Calculated properties

Within rev-vdW-DF2//r2SCAN+rVV10, the reaction Ru(tmm)(CO)3 → Ru(tmm)(CO)2* + CO (Ru(tmm)(CO)3 = tricarbonyl(trimethylenemethane)ruthenium) at a full inhibitor layer of butylphosphonic acid (bound by BuPO3H2 + OH* → PC4H10O3* + H2O; 3.3 per nm²) on OH-terminated amorphous HfO$_2$ (6.7 OH nm⁻²) (simulation cell cross-section 1.19 nm²) (remark: not checked against measurements; one patch of a glass that a learned potential made) is found to have a reaction energy (from the separated reactants to the adsorbed products) of 2.81 eV. Within r2SCAN, an O atom (bonded to 2 In and 2 Ga; 3.19 Å from the defect) at interstitial H (charge +1; as a hydroxyl; nearest metals In at 2.3 Å, Ga at 2.4 Å, In at 2.5 Å, Ga at 2.6 Å and Ga at 2.9 Å) in amorphous InGaZnO$_4$ (a-InGaZnO$_4$) (remark: not checked against measurements; a learned potential made the glass; without the cell's charged background, about 0.2 eV higher per unit of positive charge; with the core hole its sign may differ) is found to have an initial-state O 1s binding-energy shift (relative to its element's mean in the defect-free film) of 0.30 eV and an initial-state O 1s binding-energy shift (relative to the same atom without the defect) of 0.11 eV. An In atom (bonded to 6 O; 3.64 Å from the defect) at interstitial H (charge -1; as a hydroxyl; nearest metals Zn at 2.0 Å, In at 2.4 Å, In at 2.7 Å, In at 2.7 Å and In at 3.0 Å) in amorphous InZnO_x (In/Zn = 1/1) was studied in r2SCAN (remark: such values missed their lab check, which had only other elements; a learned potential made the glass; metals trap two of the electrons, and in HSE06 such forms are almost never as stable as charge +1), where its quadrupole coupling C_Q of ¹¹⁵In equals -122 MHz and its field-gradient asymmetry η equals 0.79. Within optB88-vdW//rev-vdW-DF2, CH$_3$NC(CH$_3$)NCH_ads on ruthenium (10$\bar{1}$5) (remark: the same calculation in rev-vdW-DF2 missed its lab check) is found to have a formation energy (against CH4(g), NH3(g) and H2(g)) of 2.96 eV. interstitial H in amorphous In-Ga-Zn oxide (In:Ga:Zn = 4:2:3) (Fermi level at the conduction band minimum, against ½H2) was studied in DD-PBE0 (remark: a learned potential made the glass; not checked against measurements), where its standard deviation over samples of the formation energy at the most stable site (charge +1) equals 0.13 eV and its standard deviation over samples of the formation energy at the most stable site (charge -1, counting only the hydride at -1) equals 0.38 eV. The reaction [CHO2]* + MoCl5 → Cl* + [CHO2]MoCl4* at a full inhibitor layer of HCOOH (bound by HCOOH + OH* → CHO2* + H2O; 4.5 per nm²) on amorphous Al2O3 with 7.2 OH per nm² (1.11 nm² cell, gas at 10 Pa) was studied in transition-state theory on r2SCAN+rVV10 (remark: not checked against measurements; an unconfirmed saddle; one patch of a glass that a learned potential made; the slab has a lower form; with estimated vibrations), where its log10 of the prefactor of the reaction from the adsorbed state in s⁻¹ (400 °C) equals 13.4 and its log10 of the rate constant of the reaction from the adsorbed state in s⁻¹ (400 °C) equals 3.3. Within B3LYP-D4/C-PCM, the third transition state in the aqueous cleavage of the Si-O bond of Si(OSiH3)2F-OSiH3 (a cluster model of SiO2) by water (helped by NH3) (3 further explicit waters, etchant at 1 mol/L, associative path; at this point: Si-O breaks and H transfer) is found to have a Si-O distance (bond to the leaving group) of 2.290 Å and a magnitude of the imaginary frequency of 123 cm-1. A surface Mo atom (bonded to H, O and 10 Mo, and to S of the adsorbate; 1.1 Å below the adsorbate-free surface's top heavy atom) beside reacted EtSH (split into C2H5S (on Mo) and H (on Mo)) on Mo(110)-(2×1) with 0.5 ML of O in threefold hollow sites (at a coverage of 0.89/nm²) was studied in r2SCAN+rVV10 (remark: other products may be lower), where its bond length Mo-H equals 1.85 Å, its bond length Mo-O equals 2.12 Å, its shortest bond length Mo-Mo equals 2.65 Å, its longest bond length Mo-Mo equals 3.25 Å and its bond length Mo-S (to the adsorbate) equals 2.46 Å. a single Ar atom on freestanding pristine hexagonal 2L-SiO$_2$ (translocation transition state) was studied in r2SCAN+rVV10, where its distance from the sheet's mid-plane equals 2.09 Å, its Bader charge of Ar equals -0.02 e, its shortest distance from the guest Ar to the sheet's O equals 2.72 Å, its shortest distance from the guest Ar to the sheet's Si equals 3.10 Å, its widening of the opening (mean in-plane move of the nearest atoms away from the guest) equals 0.06 Å and its largest displacement of an atom of the sheet equals 0.12 Å. Within TASK, a-HfO$_2$/a-InGaZnO$_4$ interface with a nearby oxygen vacancy (d = 1.4 Å from interface 1 into a-InGaZnO$_4$, first shell 1 Ga / 2 Zn) (remark: one site in one model; shallow levels aren't counted; includes a wider rearrangement of the stack; the carrier is trapped on other atoms nearby; a lower structure may be missing) is found to have a stable charge with the Fermi level at the VBM of amorphous InGaZnO4 of 2 e and a stable charge with the Fermi level at the CBM of amorphous InGaZnO4 of 0.00 e. Within r2SCAN, the T2-type planar fault (I3) lying on (0001) in InN (P6$_3$mc) (remark: not checked against measurements) is found to have a fault energy of 83.4 mJ/m² and a fault energy before relaxation of 85.1 mJ/m². Within DD-PBE0 on HSE06 geometries, the magnesium–nitrogen complex (MgSi–NO) in low quartz (SiO$_2$) (charge -1, spin 1, about C1 symmetry, nucleus: O with 1 Si at 1.56 Å and 1 Mg at 1.86 Å, 2.91 Å from the atom with the most spin) is found to have an isotropic ¹⁷O hyperfine coupling a of -3.27 MHz, an axial ¹⁷O hyperfine coupling b (A∥ = a + 2b) of -1.25 MHz, a quadrupole coupling eQVzz/h of ¹⁷O of -2.58 MHz and a net spin on the atom (in its Voronoi cell) of 0.012 electrons. O interstitial in amorphous In-Ga-Zn-O (In:Ga:Zn = 2:3:1) (at a site where it rests at charge 0 as a peroxide ion, with O bonded to Ga at 1.95 Å, In at 2.11 Å, and O bonded to Ga at 2.09 Å, In at 2.17 Å, In at 2.27 Å) was studied in HSE06 (relaxed in HSE06) (remark: a learned potential made the glass; not checked against measurements, and a related check on crystals missed; one site in one model; a lower form of another sort isn't counted), where its transition level below conduction band (0/-1) equals 0.59 eV, its transition level below conduction band (-1/-2) equals 1.81 eV, its transition level above valence band (0/-1) equals 2.20 eV and its transition level above valence band (-1/-2) equals 0.98 eV. Within rev-vdW-DF2//r2SCAN+rVV10, the removal of one surface atom as W(g) on clean (110) surface of tungsten (0.85 nm^2 surface supercell) (remark: not checked against measurements; an upper bound) is found to have a removal energy (at the easiest site found, with any ligands taken from the surface) of 10.59 eV. Within DD-PBE0 on HSE06 geometries, the boron–indium complex (BSi–InSi) in Si (charge -1, spin 1/2, about C3v symmetry, nucleus: Si with 1 B at 2.04 Å and 3 Si at 2.39 Å, 2.04 Å from the atom with the most spin, mean of 3 alike) is found to have a net spin on the atom (in its Voronoi cell) of 0.016 electrons. Within r2SCAN+rVV10, one Kr atom in amorphous Si2N2O (at one cell's lowest site, centred 2.68 Å from the nearest atom of the undisturbed glass, closest contact Kr to N 2.81 Å, at rest) (remark: a learned potential made the glass; bonds of the glass change; counted from a lower form of the glass) is found to have a Bader charge of Kr of 0.00 e, a largest displacement of an atom of the glass of 1.34 Å and a strain energy of the glass of 0.15 eV.